Computed values

DFT (r2SCAN) run on trigonal CuCaAs [P31m, #157], cobalt-for-copper substitution, 1 in 9 finished: unit-cell parameter a = 6.822 Å, c-axis lattice parameter = 4.193 Å, average nearest-neighbor distance at the 12-coordinate dopant site = 2.958 Å, relative change in mean atomic volume = -0.086 %
DFT (r2SCAN) run on monoclinic ordered NbAs0.5P0.5 [C2, #5], titanium-for-niobium substitution (site 3 of 5), 1 in 16 finished: unit-cell parameter a = 10.73 Å, unit-cell parameter b = 11.62 Å, c-axis lattice parameter = 4.807 Å, average nearest-neighbor distance at the 6-coordinate dopant site = 2.569 Å, relative change in mean atomic volume = -0.084 %
DFT (r2SCAN) run on Pt11Al5 [P2/m] finished: unit-cell parameter a = 5.470 Å, unit-cell parameter b = 3.912 Å, c-axis lattice parameter = 10.95 Å
DFT (r2SCAN) run on tetragonal GaHg2CuTe4 [I-4, #82], zinc-for-copper substitution, 1 in 5 finished: unit-cell parameter a = 6.365 Å, c-axis lattice parameter = 12.45 Å, average nearest-neighbor distance at the 4-coordinate dopant site = 2.658 Å, relative change in mean atomic volume = 1.375 %
DFT (r2SCAN) run on tetragonal NiZrHf2 [P4/mmm, #123] finished: unit-cell parameter a = 3.190 Å, c-axis lattice parameter = 7.488 Å, volumetric mass density = 11.05 g/cm^3, mean distance to the closest neighbouring atom = 2.846 Å, shortest interatomic distance = 2.751 Å
DFT (r2SCAN) run on monoclinic Hg3Cd4S5Se2 [Cm, #8], arsenic-for-sulfur substitution (site 4 of 5), 1 in 15 finished: unit-cell parameter a = 7.314 Å, unit-cell parameter b = 4.222 Å, c-axis lattice parameter = 24.34 Å, average nearest-neighbor distance at the 4-coordinate dopant site = 2.561 Å, relative change in mean atomic volume = 0.354 %
DFT (r2SCAN) run on PbSn4Te5 [C2/m] finished: unit-cell parameter a = 7.844 Å, unit-cell parameter b = 4.529 Å, c-axis lattice parameter = 18.68 Å
DFT (r2SCAN) run on orthorhombic CdPb2S3 [Immm, #71] finished: unit-cell parameter a = 4.058 Å, unit-cell parameter b = 5.896 Å, c-axis lattice parameter = 12.31 Å, volumetric mass density = 7.026 g/cm^3, mean distance to the closest neighbouring atom = 2.806 Å, shortest interatomic distance = 2.730 Å
DFT (r2SCAN) run on monoclinic ordered Mg0.5Cd0.5Se [Cm, #8] finished: unit-cell parameter a = 15.75 Å, unit-cell parameter b = 4.282 Å, c-axis lattice parameter = 10.16 Å
hybrid DFT (HSE06) run on monoclinic Zn2Ba4N2SbAs [Pm, #6] finished: unit-cell parameter a = 7.291 Å, unit-cell parameter b = 4.282 Å, c-axis lattice parameter = 9.297 Å, volumetric mass density = 5.464 g/cm^3, mean distance to the closest neighbouring atom = 2.377 Å, average nearest-neighbor distance around Sb (CN = 2) = 2.634 Å
DFT (r2SCAN) run on tetragonal Sc2MgCSb [P4/mmm, #123] finished: unit-cell parameter a = 4.562 Å, c-axis lattice parameter = 4.345 Å
r²SCAN+D3(BJ) run on 2H-tantalum disulfide [P6_3/mmc, #194] finished: unit-cell parameter a = 3.318 Å, c-axis lattice parameter = 12.10 Å; vs experiment: a = 3.34 Å (2H)
DFT (r2SCAN) run on tetragonal CuLuAs2 [P4/nmm, #129], manganese-for-copper substitution, 1 in 8 finished: unit-cell parameter a = 3.843 Å, c-axis lattice parameter = 9.780 Å, average nearest-neighbor distance at the 8-coordinate dopant site = 2.631 Å, relative change in mean atomic volume = 0.937 %
DFT (r2SCAN) run on cubic In5CaO8 [F-43m, #216], lead-for-indium substitution (4-fold site), 1 in 20 finished: unit-cell parameter a = 9.304 Å, average nearest-neighbor distance at the 4-coordinate dopant site = 2.383 Å, relative change in mean atomic volume = 0.890 %
DFT (r2SCAN) run on tetragonal NiMo4Ta5 [P4/mmm, #123] finished: unit-cell parameter a = 3.216 Å, c-axis lattice parameter = 15.67 Å, volumetric mass density = 13.80 g/cm^3, mean distance to the closest neighbouring atom = 2.753 Å, shortest interatomic distance = 2.712 Å
DFT (r2SCAN) run on monoclinic FeNaSe2O8 [C2/m, #12], hydrogen-for-oxygen substitution (site 3 of 3), 1 in 24 finished: unit-cell parameter a = 8.146 Å, unit-cell parameter b = 5.592 Å, c-axis lattice parameter = 7.209 Å, average distance from the impurity site to its closest neighbour = 1.498 Å, relative change in mean atomic volume = 2.442 %
DFT (r2SCAN) run on trigonal Nb2YBa3O9 [P-3m1, #164] finished: unit-cell parameter a = 5.918 Å, c-axis lattice parameter = 7.263 Å
DFT (r2SCAN) run on orthorhombic V2TaSi6 [C222, #21] finished: unit-cell parameter a = 4.650 Å, unit-cell parameter b = 7.982 Å, c-axis lattice parameter = 6.403 Å
DFT (r2SCAN) run on AlB2-type vanadium diboride [P6/mmm, #191] finished: unit-cell parameter a = 2.985 Å, c-axis lattice parameter = 3.014 Å, volumetric mass density = 5.180 g/cm^3, mean distance to the closest neighbouring atom = 1.912 Å, shortest interatomic distance = 1.723 Å; vs experiment: a = 2.998, c = 3.057 Å (AlB2 type), density 5.1 g/cm³ (hexagonal, X-ray)
DFT-PBEsol run on IrB, (11-20) film, about 14 Å thick finished: unit-cell parameter a = 2.694 Å, unit-cell parameter b = 5.230 Å, mean distance to the closest neighbouring atom = 2.152 Å, vertical distance between the top and bottom atoms = 11.98 Å
DFT (r2SCAN) run on PtCoO2 [R-3m], Au substituting for Co, 1 in 7 finished: unit-cell parameter a = 2.873 Å, c-axis lattice parameter = 17.93 Å, average nearest-neighbor distance at the 6-coordinate dopant site = 2.121 Å, relative change in mean atomic volume = 4.462 %
DFT-PBEsol run on rhombohedral FeNb3Zr2 [R-3m, #166], tin-for-niobium substitution, 1 in 12 finished: unit-cell parameter a = 5.532 Å, c-axis lattice parameter = 12.28 Å, average nearest-neighbor distance at the 12-coordinate dopant site = 2.943 Å, relative change in mean atomic volume = 0.532 %
DFT (r2SCAN) run on triclinic In2Rb4S5 [P-1, #2], thallium-for-indium substitution (site 2 of 2), 1 in 8 finished: unit-cell parameter a = 7.657 Å, unit-cell parameter b = 9.405 Å, c-axis lattice parameter = 10.95 Å, average nearest-neighbor distance at the 4-coordinate dopant site = 2.548 Å, relative change in mean atomic volume = 0.404 %
DFT (r2SCAN) run on orthorhombic ordered Cd0.5Zn0.5S0.25Se0.75 [Amm2, #38], tellurium-for-selenium substitution (site 2 of 2), 1 in 12 finished: unit-cell parameter a = 4.103 Å, unit-cell parameter b = 8.278 Å, c-axis lattice parameter = 11.84 Å, average nearest-neighbor distance at the 4-coordinate dopant site = 2.689 Å, relative change in mean atomic volume = 1.423 %
hybrid DFT (HSE06) run on orthorhombic Ca3SiO [Imma, #74], sulfur-for-oxygen substitution, 12.5% S finished: unit-cell parameter a = 6.726 Å, unit-cell parameter b = 9.531 Å, c-axis lattice parameter = 6.783 Å, average nearest-neighbor distance at the 6-coordinate dopant site = 2.590 Å, relative change in mean atomic volume = 4.408 %
DFT-PBEsol run on HoAu2Si2 [I4/mmm] finished: unit-cell parameter a = 4.235 Å, c-axis lattice parameter = 10.10 Å, volumetric mass density = 11.28 g/cm^3, mean distance to the closest neighbouring atom = 2.567 Å, shortest interatomic distance = 2.287 Å; vs experiment: a = 4.224, c = 10.12 Å (ThCr2Si2 type, X-ray powder diffraction)
DFT (r2SCAN) run on rhombohedral SnSr4O6 [R-3c, #167], gallium-for-tin substitution, 1 in 4 finished: unit-cell parameter a = 9.860 Å, c-axis lattice parameter = 12.00 Å, average nearest-neighbor distance at the 6-coordinate dopant site = 2.047 Å, relative change in mean atomic volume = -1.058 %
DFT (r2SCAN) run on cubic Zn3Hf3N [Fd-3m, #227], selenium-for-nitrogen substitution, 1 in 4 finished: unit-cell parameter a = 12.16 Å, average nearest-neighbor distance at the 6-coordinate dopant site = 2.507 Å, relative change in mean atomic volume = 5.680 %
DFT-PBEsol run on Gd2GeO5 [P21/c], Ta substituting for Ge, 1 in 4 finished: unit-cell parameter a = 9.403 Å, unit-cell parameter b = 7.121 Å, c-axis lattice parameter = 6.727 Å, average nearest-neighbor distance at the 4-coordinate dopant site = 1.897 Å, relative change in mean atomic volume = 0.771 %
DFT (r2SCAN) run on scheelite-type calcium molybdate [I4_1/a, #88], lutetium-for-calcium substitution, 25% Lu finished: unit-cell parameter a = 5.185 Å, c-axis lattice parameter = 11.23 Å, average nearest-neighbor distance at the 8-coordinate dopant site = 2.335 Å, relative change in mean atomic volume = -2.849 %
DFT (r2SCAN) run on Ti3PtSi4 [Pm] finished: unit-cell parameter a = 4.918 Å, unit-cell parameter b = 3.712 Å, c-axis lattice parameter = 6.458 Å
DFT (r2SCAN) run on trigonal titanium disilicide [P3_212, #153], arsenic-for-titanium substitution, 1 in 9 finished: unit-cell parameter a = 4.727 Å, c-axis lattice parameter = 6.595 Å, average nearest-neighbor distance at the 10-coordinate dopant site = 2.752 Å, relative change in mean atomic volume = 2.035 %